{"formula": "bare Ir(111)", "case": "surface Ir atom (bonded to 9 Ir, and to O of the adsorbate; 0.1 Å above the adsorbate-free surface's top heavy atom) beside intact adsorbed SiMe3(OMe), coverage 0.98 per nm²", "xc": "r²SCAN on r²SCAN+rVV10 geometries", "ground-state q_Bader(Ir) [e]": 0.09, "Bader atomic charge q(Ir) in the core-hole final state, hole charge counted [e]": -0.07}